{"compound": "Ca3Rh", "space_group": "Pnma", "method": "TM", "remark": "doubtful: it includes the strain energy of another functional's geometry", "formation energy [eV/atom]": -0.19}